the gas-phase protonolysis SnCl2 + (CH3)3CNH2 → Sn((CH3)3CNH)Cl + HCl was studied in collision-limit rate theory on CCSD(T)//ωB97X-D3(BJ) (remark: the same calculation in ωB97M-V missed its lab check on rates; no saddle was found, and the real rate may be far lower), where its log10 of an upper limit on the rate constant (cm³ molecule⁻¹ s⁻¹) at 100 °C in the high-pressure limit equals -19.7, its log10 of an upper limit on the rate constant (cm³ molecule⁻¹ s⁻¹) at 200 °C in the high-pressure limit equals -17.9, its log10 of an upper limit on the rate constant (cm³ molecule⁻¹ s⁻¹) at 300 °C in the high-pressure limit equals -16.7 and its log10 of an upper limit on the rate constant (cm³ molecule⁻¹ s⁻¹) at 400 °C in the high-pressure limit equals -15.8.

Within collision-limit rate theory on PW6B95-D3(BJ)//ωB97X-D3(BJ), the gas-phase abstraction SiH(CH3)3 + Br → Si(CH3)3 + HBr (remark: no saddle was found, and the real rate may be far lower) is found to have a log10 of an upper limit on the rate constant (cm³ molecule⁻¹ s⁻¹) at 100 °C in the high-pressure limit of -11.7, a log10 of an upper limit on the rate constant (cm³ molecule⁻¹ s⁻¹) at 200 °C in the high-pressure limit of -10.9, a log10 of an upper limit on the rate constant (cm³ molecule⁻¹ s⁻¹) at 300 °C in the high-pressure limit of -10.4 and a log10 of an upper limit on the rate constant (cm³ molecule⁻¹ s⁻¹) at 400 °C in the high-pressure limit of -10.0.

WH3F3 + AlH3 → WH4F2 + AlH2F (gas-phase ligand exchange) was studied in collision theory for hard spheres 5 Å across (remark: not checked against measurements; no saddle was found, and the real rate may be far lower; the pair may be trapped as a complex), where its log10 of an upper limit on the rate constant (cm³ molecule⁻¹ s⁻¹) at 100 °C in the high-pressure limit equals -9.4, its log10 of an upper limit on the rate constant (cm³ molecule⁻¹ s⁻¹) at 200 °C in the high-pressure limit equals -9.3, its log10 of an upper limit on the rate constant (cm³ molecule⁻¹ s⁻¹) at 300 °C in the high-pressure limit equals -9.3 and its log10 of an upper limit on the rate constant (cm³ molecule⁻¹ s⁻¹) at 400 °C in the high-pressure limit equals -9.2.

Within collision-limit rate theory on PW6B95-D3(BJ)//ωB97X-D3(BJ), the gas-phase protolysis InF3 + (CH3)3CNH2 → In((CH3)3CNH)F2 + HF (remark: the same calculation in ωB97M-V missed its lab check on rates; no saddle was found, and the real rate may be far lower; the pair may be trapped as a complex) is found to have a log10 of an upper limit on the rate constant (cm³ molecule⁻¹ s⁻¹) at 100 °C in the high-pressure limit of -12.4, a log10 of an upper limit on the rate constant (cm³ molecule⁻¹ s⁻¹) at 200 °C in the high-pressure limit of -12.0, a log10 of an upper limit on the rate constant (cm³ molecule⁻¹ s⁻¹) at 300 °C in the high-pressure limit of -11.7 and a log10 of an upper limit on the rate constant (cm³ molecule⁻¹ s⁻¹) at 400 °C in the high-pressure limit of -11.5.